First-principles data

compound, case, method, remark, energy relative to 0.75 rock-salt SrO + 0.25 rock-salt BaO [meV per formula unit]
a (110) superlattice of rock-salt SrO and BaO, "3 and 1 cation planes in turn, stress-free", HSE06 on r2SCAN+rVV10 geometries, not checked against measurements, 49.6